DFT results

According to HLE17, the (100) Cu₂SiSeTe₂ surface in Cmc2₁ (12.2 Å thin film) has an ionization potential of 5.9 eV.
At the TM level, the (10-10) KRhTe₂ surface in P-3m1 (17.7 Å thin film) shows an ionization potential of 3.9 eV.
At the DFT-PBEsol level, the (001) surface of RbInPo in Cmcm (11.0 Å film) shows an ionization potential of 3.5 eV.
According to HLE17, the (100) SrAg₂Te₂ surface in I4/mmm (4.2 Å thin film) has an ionization potential of 5.1 eV.